Calculated properties

Within DD-r2SCANH with spin-orbit coupling, Be₃Hf₂O₇ (space group P-42₁m, no. 113) is found to have a DD-r2SCANH minimum direct gap minus fundamental gap of 0.00 eV.
Ba₄Sr₃IClF₁₂ (space group P-6, no. 174) was studied in DD-r2SCANH with spin-orbit coupling, where its DD-r2SCANH minimum direct gap minus fundamental gap equals 0.00 eV.